First-principles data

Calculations on a (110) slab of AgW6 (t_film ≈ 8 Å, surface ∥ parent {521}_cubic) with HSE06 yield a calculated VBM–CBM gap of 0.00 eV.

Calculations on ordered NiGe0.25Si0.75(010) surface [#31] (film 10.4 angstroms in thickness) with HISS yield a calculated VBM–CBM gap of 0.00 eV.

With HSE06@PBE, we obtain for ordered Al0.5Ga0.5N(11-20) surface [#156] (film 7.9 angstroms in thickness) a calculated VBM–CBM gap of 3.38 eV.

Calculations on MoNV(100) surface [#129] (film 5.8 angstroms in thickness) with r2SCAN yield a calculated VBM–CBM gap of 0.00 eV.

Calculations on the (101) surface of BaAl2Si2 [I4/mmm] (12.0 Å film) with SOGGA yield a calculated VBM–CBM gap of 0.00 eV.

With HISS+SOC, we obtain for the (110) surface of NaSrAs [F-43m] (15.1 Å film) a calculated VBM–CBM gap of 1.58 eV.

With optB86b-vdW, we obtain for Br4Cl2ReTl2(110) surface [#12] (film 11.5 angstroms in thickness) (remark: not the ground state) a calculated VBM–CBM gap of 0.66 eV.

With r2SCAN, we obtain for ordered Na2Al0.5Ga0.5F5 [#12] a calculated VBM–CBM gap of 6.71 eV.